DFT results

Task: estimate the DFT (r2SCAN) result for ZrTiCr4 [P-3m1].
Answer: density 6.65 g/cm³, energy above competing phases 153 meV/atom, cohesive energy 3.90 eV/atom and states at Fermi level 0.63 per eV per atom

Task: estimate the DFT-PBEsol result for Cr2Ge5Ti4 [Ibam].
Answer: density 6.92 g/cm³, energy above competing phases -4 meV/atom and states at Fermi level 0.69 per eV per atom

Q: What does DFT (r2SCAN) give for KPO2F2 [Pnma]?
A: The density is 2.51 g/cm³, the energy above competing phases is 4 meV/atom and the cohesive energy is 4.65 eV/atom.

Experiment gives Bi2O3 (P-421c) a density of 9.14 g/cm³ (β, tetragonal). Experiment gives Bi2O3 (P21/c) a cohesive energy of 1735.6 kJ/mol (298 K, standard enthalpy of atomisation).
Q: What does r2SCAN+rVV10 give for beta-bismuth oxide?
A: The density is 9.25 g/cm³, the energy above competing phases is 13 meV/atom and the cohesive energy is 4.06 eV/atom.

Task: estimate the DFT (r2SCAN) result for BeOs3Ti4 [P4/mmm].
Answer: density 11.30 g/cm³, energy above competing phases 18 meV/atom, cohesive energy 6.49 eV/atom and states at Fermi level 0.17 per eV per atom

Task: estimate the DFT (r2SCAN) result for half-Heusler LiMgSb [F-43m].
Answer: density 3.48 g/cm³, energy above competing phases -85 meV/atom and cohesive energy 2.65 eV/atom

Task: estimate the DFT (r2SCAN) result for CuGe4Y2 [Amm2].
Answer: density 6.42 g/cm³, energy above competing phases 22 meV/atom and states at Fermi level 0.27 per eV per atom

Task: estimate the DFT (r2SCAN) result for As2MgO6 [P-31m].
Answer: density 5.00 g/cm³, energy above competing phases -49 meV/atom and cohesive energy 4.49 eV/atom

Q: What does r2SCAN+rVV10 give for Ag2GeHgSSe3 [P1]?
A: The density is 6.39 g/cm³, the energy above competing phases is 12 meV/atom and the cohesive energy is 3.04 eV/atom.

Task: estimate the DFT (r2SCAN) result for Ba2InGaO5 [Imma].
Answer: density 6.33 g/cm³, energy above competing phases -27 meV/atom and cohesive energy 5.09 eV/atom

Task: estimate the DFT (r2SCAN) result for BaH6Pt [R-3m].
Answer: density 5.89 g/cm³, energy above competing phases -59 meV/atom and cohesive energy 3.27 eV/atom

Q: What does DFT (r2SCAN) give for PdCu4 [P42/m]?
A: The density is 9.80 g/cm³, the energy above competing phases is 14 meV/atom, the cohesive energy is 4.00 eV/atom and the states at Fermi level is 0.30 per eV per atom.

Q: What does DFT (r2SCAN) give for O2SeSm2 [P-3m1]?
A: The density is 7.34 g/cm³ and the energy above competing phases is -115 meV/atom.

Q: What does DFT (r2SCAN) give for BiO7Ti8 [Cmmm]?
A: The density is 5.89 g/cm³, the energy above competing phases is 28 meV/atom, the cohesive energy is 6.18 eV/atom and the states at Fermi level is 0.43 per eV per atom.

Task: estimate the r2SCAN+U result for Cu3Nb2O8 [P-1].
Answer: density 5.59 g/cm³ and energy above competing phases 16 meV/atom

In the lab, YAs (Fm-3m) shows a density of 5.59 g/cm³ (298 K) and a cohesive energy of 1043 kJ/mol (heats of formation).
Q: What does r2SCAN+rVV10 give for B1 yttrium arsenide?
A: The density is 5.56 g/cm³, the energy above competing phases is -294 meV/atom, the cohesive energy is 5.54 eV/atom and the states at Fermi level is 0.08 per eV per atom.

Q: What does DFT (r2SCAN) give for La12Ni6Pb [Im-3]?
A: The density is 6.85 g/cm³, the energy above competing phases is -9 meV/atom, the cohesive energy is 4.41 eV/atom and the states at Fermi level is 1.11 per eV per atom.

Q: What does DFT (r2SCAN) give for MgNaSb [P4/nmm]?
A: The density is 3.41 g/cm³, the energy above competing phases is -118 meV/atom and the cohesive energy is 2.44 eV/atom.

Q: What does DFT (r2SCAN) give for Cu2MnSn [Fm-3m]?
A: The density is 8.38 g/cm³, the energy above competing phases is 71 meV/atom, the cohesive energy is 3.56 eV/atom and the states at Fermi level is 0.25 per eV per atom.

In the lab, MgSO4 (Cmcm) shows a density of 2.93 g/cm³. In the lab, MgSO4 (phase not stated) shows a cohesive energy of 2708.1 kJ/mol (298 K).
Q: What does DFT (r2SCAN) give for α-magnesium sulfate?
A: The density is 3.02 g/cm³, the energy above competing phases is -79 meV/atom and the cohesive energy is 4.79 eV/atom.

Task: estimate the DFT (r2SCAN) result for NScTi2 [Cmmm].
Answer: density 4.25 g/cm³, energy above competing phases 77 meV/atom, cohesive energy 5.57 eV/atom and states at Fermi level 0.88 per eV per atom

Task: estimate the r2SCAN+rVV10 result for Ca3PSb [Pm-3m].
Answer: density 2.95 g/cm³, energy above competing phases 123 meV/atom and cohesive energy 3.76 eV/atom

Task: estimate the DFT (r2SCAN) result for NiPt4 [I4/m].
Answer: density 19.16 g/cm³, energy above competing phases 34 meV/atom, cohesive energy 5.53 eV/atom and states at Fermi level 1.19 per eV per atom

Q: What does r2SCAN+rVV10 give for K2Te6V3 [C2/m]?
A: The density is 5.00 g/cm³, the energy above competing phases is 21 meV/atom, the cohesive energy is 3.59 eV/atom and the states at Fermi level is 0.34 per eV per atom.